crystal  symmetry  case  method  remark  result
structurally rearranged NH₂- and NH-functionalized amorphous Si₃N₄ that has adsorbed 6.9 HCl molecules per square nanometer  -  1.16 nm^2 surface supercell  r2SCAN+rVV10  a rebuilt layer, which a real surface needn't reach; one patch of a glass that a learned potential made  VBM of the upper half of the slab vs. vacuum -5.79 eV; lowest unoccupied eigenvalue of the upper half of the slab, aligned to the vacuum level -1.42 eV
amorphous SiO₂ with Si-bound CH₃ groups at an areal density of 4.1 nm⁻²  -  reaction HfCl4 → HfCl3* + Cl* (opening one of the surface's Si-O bonds), 1.45 nm² slab cell, gas phase at 10 Pa  transition-state theory on ωB97M-V//r2SCAN+rVV10  r2SCAN+rVV10 missed its lab check on sticking probabilities; an unconfirmed saddle; may include the release of crowding strain; one patch of a glass that a learned potential made; the slab may have a lower form; with estimated vibrations  Arrhenius activation energy Ea with the adsorbed state as initial state, T = 250 °C 2.01 eV; log10 of the surface reaction rate constant relative to the adsorbed state, k in s⁻¹, T = 250 °C -6.2; log10(k_rev/s⁻¹) at 250 °C -9.5; log10 of the reaction probability per surface collision at 250 °C -13.6
3C-SiC  F4̄3m  Te on the C site, q = +2  r2SCAN  -  distance of the tellurium atom from its nominal lattice position 0.00 Å
pristine Ru(0001)  -  surface Ru atom (bonded to 9 Ru, and to O of the adsorbate; level with the adsorbate-free surface's top heavy atom; one of 2 alike) beside intact adsorbed hexafluoroacetylacetone (enol), areal coverage of 0.99 per square nanometer  r2SCAN on r2SCAN+rVV10 geometries  -  ground-state Bader charge of Ru 0.12 e; Bader charge of Ru with the core hole (hole charge included) -0.16 e; full span of initial-state Ru 3d5/2 XPS shifts within the set of like atoms (highest − lowest) 0.15 eV